First-principles data

Task: estimate the r²SCAN + spin-orbit coupling result for triclinic C18H14AuCl2PS (space group P-1).
Answer: valence-band spin splitting 0.00 meV, valence-band spin-splitting strength α_v 0.00 eV Å, conduction-band spin splitting 0.00 meV and spin-splitting strength α in the conduction band 0.00 eV Å

Q: What does r²SCAN + spin-orbit coupling give for CsH2Br3 (space group C2/c)?
A: The valence-band spin splitting is 0.00 meV, the valence-band spin-splitting strength α_v is 0.00 eV Å, the conduction-band spin splitting is 0.00 meV and the spin-splitting strength α in the conduction band is 0.00 eV Å.

Task: estimate the r²SCAN + spin-orbit coupling result for orthorhombic SrSn2Se4 (space group I222).
Answer: valence-band spin splitting 13 meV, conduction-band spin splitting 3 meV and spin-splitting strength α in the conduction band 0.10 eV Å

Task: estimate the r²SCAN + spin-orbit coupling result for TlYHgF6 (space group P312).
Answer: valence-band spin splitting 6 meV, conduction-band spin splitting 0.00 meV and spin-splitting strength α in the conduction band 0.07 eV Å

Q: What does r²SCAN + spin-orbit coupling give for CIF3 (space group Cmce)?
A: The valence-band spin splitting is 0.00 meV, the valence-band spin-splitting strength α_v is 0.00 eV Å, the conduction-band spin splitting is 0.00 meV and the spin-splitting strength α in the conduction band is 0.00 eV Å.

Task: estimate the r²SCAN + spin-orbit coupling result for tetragonal CaZnF4 (space group I41/amd).
Answer: valence-band spin splitting 0.00 meV, valence-band spin-splitting strength α_v 0.00 eV Å, conduction-band spin splitting 0.00 meV and spin-splitting strength α in the conduction band 0.00 eV Å

Task: estimate the r²SCAN + spin-orbit coupling result for orthorhombic CsUTaO6 (space group Imma).
Answer: valence-band spin splitting 0.00 meV, valence-band spin-splitting strength α_v 0.00 eV Å, conduction-band spin splitting 0.00 meV and spin-splitting strength α in the conduction band 0.00 eV Å

Task: estimate the r²SCAN + spin-orbit coupling result for monoclinic Rb3SiTe3 (space group C2/m).
Answer: valence-band spin splitting 0.00 meV, valence-band spin-splitting strength α_v 0.00 eV Å, conduction-band spin splitting 0.00 meV and spin-splitting strength α in the conduction band 0.00 eV Å